Computed values

Q: What does PBE0@PBE give for ordered Mg0.5Cd0.5Te(11-20) surface (P3m1) (6.9 Å slab)?
A: The ionization energy is 6.4 eV.

Task: estimate the PBE+D3(BJ) result for the (001) surface of KSbS2 (C2/c) (5.9 Å film).
Answer: ionization energy 5.0 eV

Task: estimate the PBE result for the (111) facet of vacancy-ordered double perovskite cesium hexachloroplumbate(IV) (Fm-3m) (12.5 Å slab).
Answer: ionization energy 7.0 eV

Q: What does PBEsol give for the (11-20) surface of In2GaAs2Sb (P3m1) (8.6 Å film)?
A: The ionization energy is 4.8 eV.